First-principles data

Within r2SCAN+rVV10, a (102)-oriented surface of silver indium gallium selenide Ag2InGaSe4 (space group I-4) is found to have a surface energy of 0.5 J m-2.
Within r2SCAN, the (11-23) surface of PbNiO3 (space group R3c) is found to have a surface energy of 1.1 J m-2.
A (10-14)-oriented surface of lithium scandate (LiScO2) (space group R-3m) was studied in r2SCAN, where its surface energy equals 1.0 J m-2.
Within r2SCAN+rVV10, the (011) surface of CuCdNb4Br4F24 (space group P-1) is found to have a surface energy of 0.2 J m-2.